{"compound": "Mo at the Σ5 (210)[001] symmetric tilt grain boundary in bcc W", "system": "1.11 solute atoms per nm²", "method": "RPBE", "remark": "the same calculation in r2SCAN missed its lab check", "segregation energy from its most stable site in bulk W (negative if bound) (most stable site) [eV]": -0.20}